crystal	space group	system	functional	remark	result
ordered CuInSi$_{0.5}$Ge$_{0.5}$Se$_4$	C2, No. 5	-	DFT (PBEsol)	-	orientationally averaged effective hole mass (harmonic average) 0.268 m_0
AlB$_4$N$_5$	I$\bar{4}$, No. 82	+1.5% [001] uniaxial strain	DFT (PBEsol)	-	orientationally averaged effective hole mass (harmonic average) 0.612 m_0; ΔE vs. the undeformed cell 2.355 meV per atom; stress along the uniaxial loading direction (positive for tension) 7.820 GPa
ordered NaBa$_{0.5}$Sr$_{0.5}$BO$_3$	Cm, No. 8	(100) in-plane biaxial strain of +2%, no out-of-plane cell relaxation	DFT (PBEsol)	-	orientationally averaged effective hole mass (harmonic average) 2.352 m_0; ΔE vs. the undeformed cell 4.627 meV per atom; mean in-plane stress σ$_∥$ (positive = tensile) 3.125 GPa
rock-salt AlN	-	+0.75% [001] uniaxial strain	WC	-	orientationally averaged effective hole mass (harmonic average) 0.668 m_0
C$_{26}$H$_{12}$Se$_8$	P$\bar{1}$, No. 2	-	PBEsol+D3(BJ)	-	orientationally averaged effective hole mass (harmonic average) 2.171 m_0
Mg$_4$CdHgS$_6$	P2/m, No. 10	-	DFT (PBEsol)	-	orientationally averaged effective hole mass (harmonic average) 0.596 m_0; modulus of rigidity (Hill average) 32.69 GPa; Hill Young's modulus E$_H$ 86.20 GPa; polycrystalline Poisson's ratio ν (Hill average) 0.319; v$_L$ (polycrystal) 5.201 km/s
C$_5$H$_5$NO$_3$S	P2$_1$/c, No. 14	P = 6 GPa	rVV10	doubtful	orientationally averaged effective hole mass (harmonic average) 4.841 m_0
ZrS$_2$	P6$_3$mc, No. 186	under biaxial strain of -1% in the (0001) plane	r2SCAN+rVV10	-	orientationally averaged effective hole mass (harmonic average) 0.798 m_0; ΔE vs. the undeformed cell 2.513 meV per atom; mean in-plane stress σ$_∥$ (positive = tensile) -1.707 GPa